At the revPBE level, potassium thioantimonate (K3SbS4) (Cmc2_1) (remark: the highest polar mode's) shows a νTO(Γ) of 354 cm^-1. At the B3LYP level, wolframite-type magnesium tungstate (remark: the highest polar mode's) shows a νTO(Γ) of 872 cm^-1. Experimentally, KBr (Fm-3m) has a zone-centre TO phonon of 114.8 cm⁻¹ (NaCl structure, hyper-Raman). According to r2SCAN+D4, rock-salt KBr (Fm-3m) has a νTO(Γ) of 119 cm^-1. Measurements on YbS (Fm-3m) find a zone-centre TO phonon of 199 cm⁻¹ (IR). According to AM05, rock salt ytterbium monosulfide has a νTO(Γ) of 237 cm^-1. In the lab, SrSe (Fm-3m) shows a zone-centre TO phonon of 141 cm⁻¹. According to PBE, rock salt strontium selenide (Fm-3m) has a νTO(Γ) of 127 cm^-1. According to r2SCAN+D4, m-gallium telluride (remark: the highest polar mode's) has a νTO(Γ) of 277 cm^-1. At the BLYP level, silver tungstate (Ag2WO4) (Pnn2) (remark: the highest polar mode's) shows a νTO(Γ) of 841 cm^-1. At the PBE+U level, cubic chromium nitride shows a νTO(Γ) of 368 cm^-1. According to r2SCAN+rVV10, InTe (Fm-3m) has a νTO(Γ) of 88.3 cm^-1. In experiments on BN (F-43m), the zone-centre TO phonon is 1054 cm⁻¹ (zincblende). According to PBEsol, boron nitride (BN) (F-43m) has a νTO(Γ) of 1047 cm^-1. In the lab, ZnS (F-43m) shows a zone-centre TO phonon of 34.2 meV (zincblende, 4 K). At the vdW-DF-cx level, zinc blende ZnS shows a νTO(Γ) of 276 cm^-1. At the r2SCAN+D4 level, spinel zinc ferrite (remark: the highest polar mode's) shows a νTO(Γ) of 492 cm^-1. Experimentally, CuCl (F-43m) has a zone-centre TO phonon of 181 cm⁻¹ (single crystal). At the PBEsol level, zinc blende copper(I) chloride shows a νTO(Γ) of 168 cm^-1. At the r2SCAN+rVV10 level, scheelite-type barium molybdate (I4_1/a) (remark: the highest polar mode's) shows a νTO(Γ) of 817 cm^-1. According to revPBE, iron phosphorus trisulfide (FePS3) (C2/m) (remark: the highest polar mode's) has a νTO(Γ) of 547 cm^-1. At the r2SCAN+D3 level, potassium tantalate (KTaO3) (Pm-3m) (remark: the highest polar mode's) shows a νTO(Γ) of 194 cm^-1. In experiments on SrS (Fm-3m), the zone-centre TO phonon is 194 cm⁻¹ (NaCl type). At the SCAN level, rock salt strontium sulfide shows a νTO(Γ) of 194 cm^-1. Experimentally, C (Fd-3m) has a zone-centre TO phonon of 1333 cm⁻¹ (diamond, single crystal, Raman spectroscopy) and a zone-centre LO phonon of 1332 cm⁻¹ (diamond). According to MS2, C (Fd-3m) has a νTO(Γ) of 1366 cm^-1 and a longitudinal-optical (LO) phonon frequency at the Brillouin zone center of 1366 cm^-1. According to PBE, rutile zinc fluoride (remark: the highest polar mode's) has a νTO(Γ) of 345 cm^-1. At the revPBE+D3 level, ilmenite magnesium titanate (remark: the highest polar mode's) shows a νTO(Γ) of 703 cm^-1. As measured, KCl (Fm-3m) has a zone-centre TO phonon of 145 cm⁻¹ (NaCl type, infrared absorption). According to PBEsol, rock salt potassium chloride (Fm-3m) has a νTO(Γ) of 138 cm^-1. As measured, KF (Fm-3m) has a zone-centre TO phonon of 190 cm⁻¹ (cubic). According to PBE0, carobbiite (potassium fluoride) has a νTO(Γ) of 175 cm^-1. In experiments on SnTe (Fm-3m), the zone-centre TO phonon is 3.2 meV (rock salt, 4 K). At the B3LYP level, rock salt tin telluride (Fm-3m) (remark: negative for an imaginary frequency, so the structure is unstable in this method) shows a νTO(Γ) of -79.0 cm^-1. At the BLYP level, cadmium chloride (CdCl2) (R-3m) (remark: it relaxed far from the starting structure; the highest polar mode's) shows a νTO(Γ) of 202 cm^-1. In experiments on CaS (Fm-3m), the zone-centre TO phonon is 229 cm⁻¹. At the PBE+D3 level, rock salt calcium sulfide shows a νTO(Γ) of 235 cm^-1. Experimentally, BAs (F-43m) has a zone-centre TO phonon of 704 cm⁻¹ (zincblende, 11B-dominated mode in natural-isotope BAs, no LO-TO splitting observed, Raman spectroscopy). According to vdW-DF3-opt2, cubic boron arsenide has a νTO(Γ) of 681 cm^-1. Measurements on NaCl (Fm-3m) find a zone-centre TO phonon of 165 cm⁻¹ (rock salt). According to PBEsol, rock-salt NaCl (Fm-3m) has a νTO(Γ) of 166 cm^-1. In the lab, Ge (Fd-3m) shows a zone-centre TO phonon of 300 cm⁻¹ (diamond, k = 0) and a zone-centre LO phonon of 300 cm⁻¹ (diamond, degenerate with TO). At the PET-OMAD, harmonic, on a structure that the potential relaxed and DFT didn't level, diamond-cubic germanium (Fd-3m) shows a νTO(Γ) of 284 cm^-1 and a longitudinal-optical (LO) phonon frequency at the Brillouin zone center of 284 cm^-1. According to r2SCAN+U, ZnMn2O4 (I41/amd) (remark: the highest polar mode's) has a νTO(Γ) of 615 cm^-1. Experimentally, ZnTe (F-43m) has a zone-centre TO phonon of 177 cm⁻¹ (300 K). At the r2SCANh level, cubic zinc telluride shows a νTO(Γ) of 177 cm^-1. According to revPBE, zinc aluminate spinel (Fd-3m) (remark: the highest polar mode's) has a νTO(Γ) of 610 cm^-1. Measurements on TlI (Pm-3m) find a zone-centre TO phonon of 53 cm⁻¹ (CsCl type, infrared absorption). At the PBE+D3 level, CsCl-type thallium iodide shows a νTO(Γ) of 32.8 cm^-1.